Simulation summary

[HSE06 hybrid DFT] diamond cubic Si in #227, interstitial iron atom, charge 0, spin 1, about Td symmetry, nucleus: Si with 4 Si at 2.35 to 2.36 Å, 4.72 Å from the atom with the most spin, mean of 4 alike (remark: the isotropic part lacks core polarization): eigenvalue of A(²⁹Si) closest to zero = 0.50 MHz, ²⁹Si hyperfine parameter A2 (principal values ordered by magnitude) = 1.16 MHz, silicon-29 hyperfine interaction along the principal axis of strongest coupling = 1.16 MHz
[HSE06 on r2SCAN+rVV10 geometries] monolayer MoSe2 on a polar monolayer of CuBiP2Se6, 2×2 on 1×1 cells, the polar layer strained to fit, the polar layer's dipole towards MoSe2, which lies on its side with the Cu (remark: not checked against measurements): valence band maximum relative to the vacuum above (at K in the supercell's folded zone) = -5.732 eV, layer-projected weight of the valence band maximum (VBM) on layer 1 from the bottom = 0.00 %, layer-projected weight of the valence band maximum (VBM) on layer 2 from the bottom = 100 %, energy of the conduction band bottom at the supercell zone center relative to the top-side vacuum = -3.807 eV, layer 1 contribution to the CBM (layers counted from the bottom) = 97 %, layer 2 contribution to the CBM (layers counted from the bottom) = 3 %
[r2SCAN meta-GGA] C in #227, substitutional molybdenum impurity, net spin moment: 1 μB for charge +1, 2 μB for charge 0 (remark: other motions may carry the capture; such barriers missed their lab check, and real ones can be far lower): Marcus activation energy for hole capture by the defect in charge state 0 = 0.09 eV
[harmonic transition-state theory on optB88-vdW//rev-vdW-DF2] the reaction Ru(acac)2* → Ru(CH3C(O)CHC(CH2)O)(acac)* + H* on Ru(0001), acac: acetylacetonate (remark: the same calculation in rev-vdW-DF2 missed its lab check on barriers): log10 k_fwd (s⁻¹) at 200 °C = 11.0, log10 k_fwd (s⁻¹) at 300 °C = 11.3, log10 k_fwd (s⁻¹) at 400 °C = 11.6, log10 of the reverse reaction rate per site in s⁻¹ at unit coverages and 300 °C = 4.7
[RPBE//rev-vdW-DF2] Ir(hfac) adsorbed on Ir(111), hfac: hexafluoroacetylacetonate (remark: the same calculation in rev-vdW-DF2 missed its lab check): E_f [Ir(s)/H2O(g)/CH4(g)/HF(g)/H2(g) references] = 11.97 eV
[HSE06 hybrid DFT] tetragonal (P42/nmc) ZrO2 with N on 1.56% of the anion sites and F on 1.56% of the anion sites, Zr32O62NF cell at its equilibrium lattice parameters (remark: not checked against measurements): calculated band gap (counting any defect levels) = 5.21 eV
[r2SCAN+rVV10] BCl3 on an a-InGaZnO4 surface with an OH density of 6.9 nm⁻², not dissociated, surface concentration 0.86E14 cm-2 (remark: one small patch, and a learned potential made the glass; the surface is metastable, as it has a lower form; a bond of the surface opens): net Bader charge of the adsorbate = 0.04 e, vacuum energy level shift on adsorption = 0.42 eV
[rev-vdW-DF2] reaction ScCp2Cl(g) + 2 [AlI3]2(g) + 7 H2(g) → Al3Sc(s) + AlCl(g) + 2 CpH(g) + 12 HI(g) (remark: this method missed its lab check, putting depositions too far uphill): electronic contribution to the reaction energy = 15.70 eV, free energy change of the reaction at 200 °C, 1 bar of each gas = 11.58 eV, free energy change of the reaction at 300 °C, 1 bar of each gas = 10.80 eV, free energy change of the reaction at 400 °C, 1 bar of each gas = 10.05 eV